- wet-etch step in which aqueous Cl⁻ breaks the Ta-O bond of the Ta$_{2}$O$_{5}$ cluster model TaO(OH)$_{2}$-OTaO(OH)$_{2}$, 3 additional explicit water molecules, 1 M etchant, alternative to the lowest pathway found, incoming group binds to the metal first: ωB97M-V/SMD//B3LYP-D4 (remark: this method missed its lab check; the metal has fewer neighbors than in many solids, so may react far more easily than its film; the metal may hold too few waters; ωB97M-V's barriers on metals are below measured ones; forms with a further bridge, which can be much lower, were left out) Gibbs energy barrier at 25 °C (largest rise from the reactants or any minimum reached first) 65.9 kJ/mol